Computed values

| Crystal | Space group | System | Functional | Result |
|---|---|---|---|---|
| MnCu2P | #141 | - | DFT (PBE) | lattice constant a 3.523 angstrom; unit-cell edge length c 32.16 angstrom |
| InAl3O6 | #146 | +2% biaxial strain in the (0001) plane | DFT (PBEsol) | lattice constant a 5.064 angstrom; unit-cell edge length c 13.16 angstrom; density 4.974 g/cm^3; mean distance to the closest neighbouring atom 1.920 angstrom; shortest In–X distance (X in the first shell) 2.087 angstrom; longest In bond length in the first coordination shell 2.300 angstrom |